Calculated properties

With MS2, we obtain for trigonal GeSe₂ [P3̄m1] (remark: doubtful: it includes the strain energy of another functional's geometry) an energy per atom referenced to the P41212 structure of 56.55 meV atom⁻¹.
With DFT-LDA, we obtain for SiO2 [P6222] an energy per atom referenced to the P41212 structure of 2.25 meV atom⁻¹.